Calculated properties

Q: What does r²SCAN+rVV10 give for Ba6AsP3 (space group R3) (at 600 K)?
A: The wavenumber below which vibrational modes carry 50% of the heat current is 25 cm-1 and the wavenumber below which vibrational modes carry 90% of the heat current is 88 cm-1.

Task: estimate the r²SCAN+rVV10 and r²SCAN result for KAs (potassium arsenide) (space group P2₁2₁2₁).
Answer: effective LO phonon energy ħω_LO 15 meV

Task: estimate the r²SCAN+SOC result for free carriers (electrons) in CaBe₂As₂ (calcium beryllium arsenide) (space group P3̄m1) (remark: The undoped crystal's own electrons and holes change the coefficient by 10 μV/K or more up to 10¹⁸ per cm³ at 900 K, and the second set's often at heavier doping and lower temperature too. Those values hang on the gap, and on giving electrons and holes the same relaxation time. r2SCAN usually makes a gap too narrow. HSE06 gives these bands a gap of 1.14 eV).
Answer: Seebeck coefficient S at T = 300 K and doping concentration 1e+18 cm⁻³ -604 μV/K, Seebeck coefficient S at T = 300 K and doping concentration 1e+19 cm⁻³ -406 μV/K, Seebeck coefficient S at T = 300 K and doping concentration 1e+20 cm⁻³ -213 μV/K and Seebeck coefficient S at T = 300 K and doping concentration 1e+21 cm⁻³ -55 μV/K

Task: estimate the r²SCAN+SOC result for electrons in orthorhombic Ba2SiO4 (space group Pnma).
Answer: Seebeck coefficient S at T = 900 K and doping concentration 1e+18 cm⁻³ -638 μV/K, Seebeck coefficient S at T = 900 K and doping concentration 1e+19 cm⁻³ -442 μV/K, Seebeck coefficient S at T = 900 K and doping concentration 1e+20 cm⁻³ -258 μV/K and Seebeck coefficient S at T = 900 K and doping concentration 1e+21 cm⁻³ -140 μV/K

Q: What does r²SCAN give for CsNa₃P₄O₁₂·4H₂O (space group Imm2) (remark: signs depend on the cell's orientation)?
A: The electro-optic tensor element r13 is -1.58 pm/V, the electro-optic tensor element r42 is 1.11 pm/V, the electro-optic tensor element r51 is -0.91 pm/V, the electro-optic tensor element r23 is 0.61 pm/V and the electro-optic tensor element r33 is -0.50 pm/V.

Q: What does r²SCAN give for F6 Ga3 O6 Rb1 Se2 (space group P6₃mc)?
A: The 1D u_rms(Rb) at 298 K is 0.210 Å, the 1D u_rms(Ga) at 298 K is 0.089 Å, the 1D u_rms(Se) at 298 K is 0.093 Å, the 1D u_rms(O) at 298 K is 0.118 Å and the 1D u_rms(F) at 298 K is 0.118 Å.

Task: estimate the r²SCAN result for Ba₆Fe₈S₁₅ (barium iron sulfide) (space group I4/m).
Answer: rms displacement of Ba along c at 298 K 0.123 Å, 298 K rms displacement ⟨u_⊥c²⟩^(1/2) of barium atoms 0.112 Å, rms displacement of Fe along c at 298 K 0.100 Å, 298 K rms displacement ⟨u_⊥c²⟩^(1/2) of iron atoms 0.104 Å, rms displacement of S along c at 298 K 0.110 Å and 298 K rms displacement ⟨u_⊥c²⟩^(1/2) of sulfur atoms 0.109 Å

Task: estimate the r²SCAN result for RuSe2 (space group Pa-3).
Answer: specific heat capacity at constant volume cV (T = 298 K) 0.265 J/g·K

Q: What does r²SCAN give for GaAsO4 (space group I41md) (remark: without LO-TO splitting)?
A: The maximum zone-center phonon frequency (no LO-TO splitting) is 853 cm-1.

Task: estimate the r²SCAN+U result for CaLa₂FeO₆ (calcium lanthanum iron oxide) (space group P1̄).
Answer: mean Ca on-site force constant 212 N/m, mean La on-site force constant 163 N/m, mean Fe on-site force constant 483 N/m and mean O on-site force constant 164 N/m

Task: estimate the HSE06+SOC result for free carriers (electrons) in pseudowollastonite-type strontium metagermanate (space group C2/c).
Answer: Seebeck coefficient S at T = 600 K and doping concentration 1e+18 cm⁻³ -479 μV/K, Seebeck coefficient S at T = 600 K and doping concentration 1e+19 cm⁻³ -284 μV/K and Seebeck coefficient S at T = 600 K and doping concentration 1e+20 cm⁻³ -114 μV/K

Q: What does HSE give for Nb₂O₅ (diniobium pentoxide) (space group P2₁/m)?
A: The electronic dielectric constant is 4.61, the refraction index is 2.15, the n_max − n_min is 0.224, the below-bandgap Fresnel reflectance is 0.133 and the electronic polarizability volume is 11.3 Å³ per formula unit.
Experiment gives Nb2O5 (B, C2/c) a refractive index of 2.64 (at 632.8 nm).

Task: estimate the r²SCAN+SOC result for free carriers (electrons) in S1 Se1 Zn2 (space group P3m1).
Answer: (S²σ/τ)_max at T = 300 K 1.7 ×10¹⁰ W/(m K² s), (S²σ/τ)_max at T = 600 K 4.6 ×10¹⁰ W/(m K² s) and (S²σ/τ)_max at T = 900 K 8.1 ×10¹⁰ W/(m K² s)

Q: What does r²SCAN+SOC give for the Ba-Mg-Sn compound BaMg₃Sn₂ (space group C2/m) (remark: The undoped crystal's own electrons and holes change the coefficient by 10 μV/K or more up to 10²¹ per cm³ at 300 K, up to 10²¹ at 600 K and up to 10²¹ at 900 K, and the second set's often at heavier doping and lower temperature too. Those values hang on the overlap, and on giving electrons and holes the same relaxation time. r2SCAN can close a real gap. HSE06 gives these bands no gap)?
A: The thermoelectric power of the undoped crystal along its lowest-resistivity direction at 300 K is 9 μV/K, the thermoelectric power of the undoped crystal along its lowest-resistivity direction at 600 K is 17 μV/K, the thermoelectric power of the undoped crystal along its lowest-resistivity direction at 900 K is 23 μV/K, the 300 K undoped thermopower along the axis of second-highest σ is 17 μV/K, the 600 K undoped thermopower along the axis of second-highest σ is 8 μV/K and the 900 K undoped thermopower along the axis of second-highest σ is -1 μV/K.

Q: What does HSE06+SOC give for the Ba-Mg-Bi compound Ba₂MgBi₂ (space group Ibam)?
A: The intrinsic charge-carrier density (ni, 300 K) is 6.1e+14 cm⁻³, the intrinsic charge-carrier density (ni, 600 K) is 3e+17 cm⁻³ and the intrinsic charge-carrier density (ni, 900 K) is 3.5e+18 cm⁻³.

Q: What does r²SCAN+rVV10 and r²SCAN give for As1 F1 S5 (space group P1)?
A: The Raman shift of the strongest line is 369 cm-1, the area fraction of the most intense Raman line in per cent is 13, the Raman scattering efficiency S of the strongest mode is 750 ×10⁻⁹ per cm per sr, the total Raman scattering efficiency S is 6000 ×10⁻⁹ per cm per sr and the average electronic dielectric constant is 5.39.

Q: What does r²SCAN give for Cs2LiNd(BO3)2 (space group Pbcm)?
A: The static εr is 9.9.

Q: What does r²SCAN+SOC give for ZnIn2Se4 (space group I-4)?
A: The intrinsic charge-carrier density (ni, 900 K) is 5e+15 cm⁻³.

Q: What does r²SCAN give for InNbO4 (space group Cmmm) (remark: has imaginary modes)?
A: The electronic dielectric constant is 5.01, the refraction index is 2.24, the n_max − n_min is 0.380, the below-bandgap Fresnel reflectance is 0.146, the electronic polarizability volume is 10.1 Å³ per formula unit and the frequency of the highest polar LO mode is 823 cm-1.

Task: estimate the r²SCAN result for scheelite-type sodium metaperiodate.
Answer: static εr 8.1
Measurements on NaIO4 (I41/a) find a static permittivity of 6.3 (scheelite structure, polycrystal, 298 K).

Q: What does r²SCAN give for CdCrO₄ (cadmium(II) chromate) (space group Cmcm)?
A: The Cd rms displacement from equilibrium along a, ⟨u_a²⟩^(1/2), at 298 K is 0.104 Å, the b-axis RMS displacement of Cd at 298 K is 0.110 Å, the rms displacement of Cd along c at 298 K is 0.090 Å, the Cr rms displacement from equilibrium along a, ⟨u_a²⟩^(1/2), at 298 K is 0.080 Å, the b-axis RMS displacement of Cr at 298 K is 0.092 Å and the rms displacement of Cr along c at 298 K is 0.098 Å.

Q: What does r²SCAN give for Cu2CdSiSe2S2 (space group C2)?
A: The maximum thickness-shear-mode (TSM) coupling coefficient k² is 1.6 %, the thin-film piezo coefficient e31f (max.) is 0.26 C/m² and the maximum energy harvesting figure of merit is 0.7 GPa.

Q: What does r²SCAN give for Al1 B3 Ba3 O9 (space group R3̄) (at 300 K)?
A: The frequency below which phonons contribute 50% of κL in 100 nm grains is 54 cm-1 and the frequency below which phonons contribute 90% of κL in 100 nm grains is 196 cm-1.

Q: What does r²SCAN+SOC give for valence-band holes in Al2 O7 Si2 (space group C2/m)?
A: The Seebeck coefficient S at T = 900 K and doping concentration 1e+18 cm⁻³ is 885 μV/K, the Seebeck coefficient S at T = 900 K and doping concentration 1e+19 cm⁻³ is 687 μV/K, the Seebeck coefficient S at T = 900 K and doping concentration 1e+20 cm⁻³ is 488 μV/K and the Seebeck coefficient S at T = 900 K and doping concentration 1e+21 cm⁻³ is 290 μV/K.